DFT results

Crystal  Symmetry  Case  Method  Electron affinity [eV]
Zn(N3)2  P21/c  (010) surface, ending in N over N, from the bulk band edges  HSE06  2.93
cobalt monogermanide (CoGe)  #62  (001) slab, terminated by Ge over Co, from the bulk band edges  r2SCAN  4.52
BaCu2Si2O7  Pnma  (100) surface, ending in O over half a plane of Ba2Si4, 2 O and 2 O, from the bulk band edges  r2SCAN  3.85
CuHPO4  R-3  (02-21) surface, ending in O (out of CuO) over H, 3 O, P, Cu (out of CuO), O, O, HPO, CuO, Cu, HPO, O, 2 O, 2 O, O, HPO, Cu, CuO, HPO, O, O and CuO, from the bulk band edges  r2SCAN  5.84